| Compound | System | Method | Remark | ⁷⁵As hyperfine principal component A1 (ordered by increasing magnitude) [MHz] | Arsenic-75 hyperfine tensor eigenvalue with the middle absolute value [MHz] | ⁷⁵As A-tensor principal value A3 (ordered by increasing magnitude) [MHz] |
|---|---|---|---|---|---|---|
| zincblende GaAs | complex formed by an As-on-Ga antisite defect and Sn replacing Ga, charge 0, spin 1/2, about Cs symmetry, nucleus: As with 3 As at 2.51 Å, part of the defect and with the most spin | HSE06 | the isotropic part lacks core polarization; in a test radical the isotropic part was over 25% off the all-electron value | 1019 | 1019 | 1410 |